DFT results

BaTi6O13 (P-1, No. 2), Pb(Ti) center by the study of a defect (r²SCAN, against HSE06's band edges) → defect's formation energy in mid-gap, under the growth that favours it 1.78 eV
ThSnPo (I4/mmm, No. 139) by r2SCAN meta-GGA → calculated band gap 0.00 eV
Cu2GeTeS2 (Imm2, No. 44) by HSE06 hybrid DFT → calculated least direct gap 1.27 eV, calculated band gap with spin-orbit coupling 1.00 eV
BaNdCuTe3 (Cmcm) by HSE06 hybrid DFT (remark: 4f levels left out) → calculated band gap 1.17 eV